First-principles data

Calculations on gallium incorporated on the aluminum sublattice (GaAl) in corundum (Al2O3) (charge +1, spin 1/2, about C1 symmetry, nucleus: Al with 6 O at 1.84 to 1.96 Å, 1.93 Å from the atom with the most spin) with DD-PBE0 on HSE06 geometries yield an e²qQ/h of ²⁷Al of 3.44 MHz and a net unpaired spin inside the atomic Voronoi polyhedron of -0.005 electrons.